Simulation summary

Formula  Space group  System  Theory  Remark  Result
rhombohedral Hg1 Pb2 Sr4  R-3m, no. 166  -  HSE  doubtful: it includes the strain energy of another functional's geometry  energy of formation -0.64 eV per atom
RbNaTlBi  -  (11-20) film, about 11 Å thick (on the ordered crystal's own axes), with K for the outermost Na  GGA-PBEsol  -  electron affinity 1.88 eV
rhombohedral Ge1 Si5(0001) surface  R32, no. 155  H-passivated thin film, t = 12.7 Å  HSE  -  calculated smallest direct gap 1.784 eV; surface energy relative to the bulk and H2 molecules 0.130 J/m²
MnPtS4  P2/m  -  r2SCAN+rVV10  -  energy of formation -0.66 eV per atom
rhombohedral Au4 Ba3  R-3, no. 148  neutral vacant gold site (Va_Au) (site 3 of 3), 28-atom simulation cell  r²SCAN  -  density of states within about 0.4 eV of the Fermi level 0.580 states/eV per atom
tetragonal Au1 Cu2 Zn1(100) surface  I-4m2, no. 119  d_slab = 7.5 Å  r2SCAN+rVV10  -  calculated band gap 0.00 eV
monoclinic Pb3 S2 Te3 Zn2  Cm, no. 8  -  GGA-PBEsol  -  energy of formation -0.34 eV per atom
tetragonal Ca1 Fe1 Ge2 Mn1(100) surface  I-4m2, no. 119  d_slab = 3.9 Å  HSE12s  doubtful: it includes the strain energy of another functional's geometry  surface energy 1.13 J/m²
tetragonal Cu4 Y1 Zn2(100) surface  I4/mmm, no. 139  d_slab = 12.7 Å  r²SCAN  -  mean distance to the nearest neighbour 2.475 Å; distance between the film's outermost nuclei 11.78 Å; shortest distance between two atoms 2.370 Å
triclinic ordered InAl1.5Ga0.5NAs2  P1, no. 1  -  GGA-PBEsol  -  density of states within about 0.4 eV of the Fermi level 0.095 states/eV per atom; energy of mixing from InAl2NAs2 and InGa2NAs2 in the Cm structure 6.272 meV/atom
InGa5S6  P3m1  Zn substituting for In, 1 in 4  rVV10  doubtful  substitution energy 0.48 eV
CoHfF6  Fm-3m  Cr substituting for Co, 1 in 4  r2SCAN+rVV10  doubtful: the run may have ended in a false, metastable or unconverged electronic or spin state  density of states within about 0.4 eV of the Fermi level 0.359 states/eV per atom; spin polarisation near the Fermi level -59.02 %; net spin moment of the cell 11.9 μB; largest spin moment on one atom 2.960 μB
orthorhombic Mg1 O7 Zn6  Imm2, no. 44  -  PBE0  -  calculated widest gap near the Fermi level 3.359 eV; calculated gap between filled and empty levels 3.359 eV
tetragonal Br1 Cs1 F1 I1  I4/mmm, no. 139  -  HISS  doubtful: it includes the strain energy of another functional's geometry  energy of mixing from CsI2F and CsBr2F in the P4/mmm structure -14.76 meV/atom
Zr3GaN2  P63/mmc  P substituting for N, 1 in 12  r2SCAN+SOC  doubtful: it includes the strain energy of another functional's geometry  substitution energy 2.37 eV
Au3 Sb2  -  thin film exposing the (0001) face, roughly 8 Å in thickness, outermost Au sites occupied by Cu  HISS  doubtful  density of states within about 0.2 eV of the Fermi level 0.375 states/eV per atom
trigonal ordered Hf1.5Zr1.5CN2  P3m1, no. 156  neutral vacant carbon site (Va_C) (next to 6 Zr), 36-atom simulation cell  GGA-PBEsol  -  density of states within about 0.4 eV of the Fermi level 0.268 states/eV per atom
HfZr3N4  P-6m2  -  r2SCAN+D3(BJ)-ATM  -  density of states within about 0.4 eV of the Fermi level 0.252 states/eV per atom
tetragonal Br2 Cl4 Cs2 Te1(100) surface  I4/mmm, no. 139  d_slab = 3.8 Å  PBEsol+D3(BJ)  -  ionization potential 6.20 eV
triclinic Hg1 O3 V1  P-1, no. 2  -  HSE06+D3(BJ)  -  mean electron mass 1.32 electron masses
triclinic Hg3 Rb2 S8 Sn2  P-1, no. 2  -  HISS+SOC  -  hole mass (harmonic mean over directions) 1.332 m_e
orthorhombic Sb1 Sc5 Si2  Fmmm, no. 69  neutral vacant antimony site (Va_Sb), 32-atom cell, chemical potentials of the pure elements  MS-B86bl  doubtful: it includes the strain energy of another functional's geometry  defect formation energy 4.10 eV
monoclinic potassium nitrite (KNO2)  P21/c, no. 14  (001) slab, d_slab = 16.8 Å  HSE  -  calculated smallest direct gap 4.614 eV
tetragonal Cs1 Cu1 K4 O2 Se1  P4/mmm, no. 123  fluorine on the oxygen site (F_O), 1/8 substitution  DFT-LDA  doubtful: it includes the strain energy of another functional's geometry  substitution energy -0.31 eV